First-principles data

crystal	space group	case	theory	result
La2AlGaO6	P4/mmm	-	PBEsol	heat of formation -3.07 eV atom⁻¹
HfNb3N4	C2/m	-	r2SCAN	density of states within about 0.4 eV of the Fermi energy 0.292 states/eV per atom; energy per atom referenced to the Imm2 atomic arrangement -4.617 meV per atom
rhombohedral ordered LiTa₀.₅Nb₀.₅O₃	R3̄	biaxial ε∥ = +2%, (0001) plane	LAK	electron effective mass 0.66 m₀
La2ZrN2S2	P-6m2	-	PET-MAD-S 1.6 (machine-learned potential)	heat of formation -1.70 eV atom⁻¹
monoclinic Pb₃CdSe₄	C2/m	biaxial ε∥ = -1.5%, (100) plane	rSCAN	volume per atom 27.3 Å^3/atom
CsReN2F2	C2/c	+2% uniaxial strain along [100]	vdW-DF-cx	calculated smallest direct gap 1.096 eV
monoclinic VNbO₄	P2₁/c	-	PBEsol	volume per atom 10.8 Å^3/atom
hexagonal NbSiC₂	P6₃mc	-	MACE-MPA-0 (machine-learned potential)	bulk modulus 162 GPa